First-principles data

| Compound | Symmetry | System | Method | Unit-cell parameter a [Å] | Unit-cell edge length c [Å] | Mass per unit volume [g cm⁻³] | Mean nearest-neighbour (NN) spacing [Å] | Minimum first-shell distance around Al [Å] | Maximum first-shell Al–neighbour separation r_max [Å] |
|---|---|---|---|---|---|---|---|---|---|
| Al2CuTi2 | R3m | -1% axial strain in the [0001] direction | r2SCAN | 2.882 | 32.62 | 4.527 | 2.684 | 2.559 | 2.882 |